Computed values

PET-OMAD-S (machine-learned potential) gives Ir8Li3CuGe4 in I4/mmm a mean atomic volume of 12.9 A^3/atom. rev-vdW-DF2 gives InAlSe3 in Cmc21 (+3% equibiaxial strain in (010)) a mean atomic volume of 26.9 A^3/atom. PBEsol gives Ca2Pt2Al in Immm (+0.75% axial strain in the [001] direction) a mean atomic volume of 21.0 A^3/atom. r2SCAN predicts that Cr4InTe8 in F-43m (parallel magnetic moments) has a mean atomic volume of 29.0 A^3/atom.